Simulation summary

formula  system  functional  remark  result
reaction [Zr(OH)2(H2O)6]²⁺ + H3PO4 ⇌ [Zr(H2PO4)(OH)(H2O)6]²⁺ + H2O in aqueous solution  ligand, in any protonation state: phosphate  ωB97M-V/C-PCM//B3LYP-D4 with no outer waters  not checked against measurements, and ωB97M-V/SMD's mean absolute error on binding constants is 8.1 log units  base-10 logarithm of the equilibrium constant at 25 °C 4.1
conversion of [SnF5(OH)]²⁻ and HF to [SnF6]²⁻ and H2O in the aqueous phase  -  LC-ωPBE-D3(BJ)/SMD//B3LYP-D4 with no outer waters  not checked against measurements, and ωB97M-V/SMD's mean absolute error on binding constants is 8.1 log units  base-10 logarithm of the equilibrium constant at 25 °C 8.1
[HfF(OH)3(H2O)2](aq) + HF(aq) = [HfF2(OH)2(H2O)2](aq) + H2O  -  ωB97M-V/C-PCM//B3LYP-D4 with no outer waters  not checked against measurements, and ωB97M-V/SMD's mean absolute error on binding constants is 8.1 log units  base-10 logarithm of the equilibrium constant at 25 °C 11.2
[Hf(HO2)(OH)3(H2O)2](aq) + H2O2(aq) = [Hf(HO2)2(OH)2(H2O)2](aq) + H2O  ligand, in any protonation state: peroxide  DLPNO-CCSD(T)/CBS//B3LYP-D4 plus ωB97M-V/SMD solvation with no outer waters  not checked against measurements, and ωB97M-V/SMD's mean absolute error on binding constants is 8.1 log units  base-10 logarithm of the equilibrium constant at 25 °C -0.9
[WO2(OH)2(H2O)2](aq) + H4SiO4(aq) = [WO2(H3SiO4)(OH)(H2O)2](aq) + H2O  ligand, in any protonation state: silicate  PBE0-D3(BJ)/SMD//B3LYP-D4 with no outer waters  not checked against measurements, and ωB97M-V/SMD's mean absolute error on binding constants is 8.1 log units  base-10 logarithm of the equilibrium constant at 25 °C 2.0
ligand exchange [Hf(OH)4(H2O)2] + H2PO2⁻ + H⁺ → [Hf(H2PO2)(OH)3(H2O)2] + H2O in water  ligand, in any protonation state: hypophosphite  PBE0-D3(BJ)/SMD//B3LYP-D4 with 12 explicit outer waters  not checked against measurements, and ωB97M-V/SMD's mean absolute error on binding constants is 1.8 log units  base-10 logarithm of the equilibrium constant at 25 °C 7.0
aqueous speciation reaction [TiCl3(OH)(H2O)2] + Cl⁻ + H⁺ = [TiCl4(H2O)2] + H2O  -  ωB97M-V/C-PCM//B3LYP-D4 with no outer waters and a literature proton hydration energy  not checked against measurements, and ωB97M-V/SMD's mean absolute error on binding constants is 8.1 log units  base-10 logarithm of the equilibrium constant at 25 °C -6.5
formation of [VO2(C3H4O4)(H2O)3]⁺ from [VO2(H2O)4]⁺ and C3H4O4 in aqueous solution with release of H2O  ligand, in any protonation state: malonate  r2SCAN-D4/SMD//B3LYP-D4 with no outer waters  not checked against measurements, and ωB97M-V/SMD's mean absolute error on binding constants is 8.1 log units  base-10 logarithm of the equilibrium constant at 25 °C -0.3
[Zr(OH)4(H2O)2](aq) + C2H4O3(aq) = [Zr(C2H2O3)(OH)2(H2O)3](aq) + H2O  ligand, in any protonation state: glycolate  r2SCAN-D4/SMD//B3LYP-D4 with 12 explicit outer waters  not checked against measurements, and ωB97M-V/SMD's mean absolute error on binding constants is 1.8 log units  base-10 logarithm of the equilibrium constant at 25 °C 9.7
equilibrium in water between reactants [VO2(OH)2]⁻ + C3H4O4 and products [VO2(C3H2O4)(H2O)]⁻ + H2O  ligand, in any protonation state: malonate  LC-ωPBE-D3(BJ)/SMD//B3LYP-D4 with no outer waters  not checked against measurements, and ωB97M-V/SMD's mean absolute error on binding constants is 8.1 log units  base-10 logarithm of the equilibrium constant at 25 °C 2.2
[Ru(OH)4(H2O)2](aq) + NH3(aq) = [Ru(NH3)(OH)4(H2O)](aq) + H2O  -  PBE0-D3(BJ)/SMD//B3LYP-D4 with 12 explicit outer waters  not checked against measurements, and ωB97M-V/SMD's mean absolute error on binding constants is 1.8 log units  base-10 logarithm of the equilibrium constant at 25 °C 6.5
the aqueous equilibrium [VO2Cl(H2O)3] + Cl⁻ + H⁺ ⇌ [VOCl2(OH)(H2O)2] + H2O  -  PBE0-D3(BJ)/SMD//B3LYP-D4 with 12 explicit outer waters  not checked against measurements, and ωB97M-V/SMD's mean absolute error on binding constants is 1.8 log units; a species may have a lower form  base-10 logarithm of the equilibrium constant at 25 °C -3.3
aqueous equilibrium [TiO(OH)4]²⁻ + Cl⁻ + H⁺ ⇌ [TiO2Cl(OH)]²⁻ + 2 H2O  -  r2SCAN-D4/SMD//B3LYP-D4 with 12 explicit outer waters  not checked against measurements, and ωB97M-V/SMD's mean absolute error on binding constants is 1.8 log units  base-10 logarithm of the equilibrium constant at 25 °C 0.5
[VO(OH)3](aq) + H4SiO4(aq) = [VO(H3SiO4)(OH)2](aq) + H2O  ligand, in any protonation state: silicate  ωB97M-V/C-PCM//B3LYP-D4 with no outer waters  not checked against measurements, and ωB97M-V/SMD's mean absolute error on binding constants is 8.1 log units  base-10 logarithm of the equilibrium constant at 25 °C 0.0
the aqueous equilibrium [TaO(OH)3(H2O)2] + C6H6O2 ⇌ [Ta(C6H4O2)(OH)3(H2O)] + 2 H2O  ligand, in any protonation state: catecholate  LC-ωPBE-D3(BJ)/SMD//B3LYP-D4 with no outer waters  not checked against measurements, and ωB97M-V/SMD's mean absolute error on binding constants is 8.1 log units  base-10 logarithm of the equilibrium constant at 25 °C 9.3
ligand exchange [Sn(OH)4(H2O)2] + NO3⁻ + H⁺ → [Sn(NO3)(OH)3(H2O)2] + H2O in water  ligand, in any protonation state: nitrate  ωB97M-V/SMD//B3LYP-D4 with 12 explicit outer waters  not checked against measurements, and ωB97M-V/SMD's mean absolute error on binding constants is 1.8 log units  base-10 logarithm of the equilibrium constant at 25 °C 1.5; standard Gibbs free energy of reaction at 25 °C -8.4 kJ mol⁻¹
the aqueous equilibrium [TiO(OH)4]²⁻ + C2H4O3 ⇌ [TiO(C2H2O3)(OH)2]²⁻ + 2 H2O  ligand, in any protonation state: glycolate  PBE0-D3(BJ)/SMD//B3LYP-D4 with 12 explicit outer waters  not checked against measurements, and ωB97M-V/SMD's mean absolute error on binding constants is 1.8 log units  base-10 logarithm of the equilibrium constant at 25 °C 12.7
equilibrium in water between reactants [TeOF4(OH)]⁻ + HF and products [TeOF5]⁻ + H2O  -  PBE0-D3(BJ)/SMD//B3LYP-D4 with 12 explicit outer waters  not checked against measurements, and ωB97M-V/SMD's mean absolute error on binding constants is 1.8 log units  base-10 logarithm of the equilibrium constant at 25 °C -4.8
[Sn(OH)4(H2O)2](aq) + NH3(aq) = [Sn(NH3)(OH)4(H2O)](aq) + H2O  -  ωB97M-V/SMD//B3LYP-D4 with no outer waters  not checked against measurements, and ωB97M-V/SMD's mean absolute error on binding constants is 8.1 log units  base-10 logarithm of the equilibrium constant at 25 °C 5.5; standard Gibbs free energy of reaction at 25 °C -31.4 kJ mol⁻¹
conversion of [Ge(OH)6]²⁻ and H2O2 to [Ge(HO2)(OH)5]²⁻ and H2O in the aqueous phase  ligand, in any protonation state: peroxide  LC-ωPBE-D3(BJ)/SMD//B3LYP-D4 with no outer waters  not checked against measurements, and ωB97M-V/SMD's mean absolute error on binding constants is 8.1 log units  base-10 logarithm of the equilibrium constant at 25 °C 3.6
aqueous-phase association [Zr(O2)(OH)2(H2O)2] + H2O2 ⇌ [Zr(O2)2(H2O)4]  ligand, in any protonation state: peroxide  r2SCAN-D4/SMD//B3LYP-D4 with 12 explicit outer waters  not checked against measurements, and ωB97M-V/SMD's mean absolute error on binding constants is 1.8 log units  base-10 logarithm of the equilibrium constant at 25 °C 11.9
the aqueous equilibrium [SnF3(OH)3]²⁻ + HF ⇌ [SnF4(OH)2]²⁻ + H2O  -  ωB97M-V/SMD//B3LYP-D4 with 12 explicit outer waters  not checked against measurements, and ωB97M-V/SMD's mean absolute error on binding constants is 1.8 log units  base-10 logarithm of the equilibrium constant at 25 °C 5.7; standard Gibbs free energy of reaction at 25 °C -32.7 kJ mol⁻¹
[Hf(C2H3O2)(OH)3(H2O)2](aq) + C2H4O2(aq) = [Hf(C2H3O2)2(OH)2(H2O)2](aq) + H2O  ligand, in any protonation state: acetate  ωB97M-V/SMD//B3LYP-D4 with no outer waters  not checked against measurements, and ωB97M-V/SMD's mean absolute error on binding constants is 8.1 log units  base-10 logarithm of the equilibrium constant at 25 °C 2.7; standard Gibbs free energy of reaction at 25 °C -15.7 kJ mol⁻¹
equilibrium in water between reactants [MoO(OH)4]⁻ + HF and products [MoOF(OH)3]⁻ + H2O  -  PBE0-D3(BJ)/SMD//B3LYP-D4 with 12 explicit outer waters  not checked against measurements, and ωB97M-V/SMD's mean absolute error on binding constants is 1.8 log units  base-10 logarithm of the equilibrium constant at 25 °C 1.8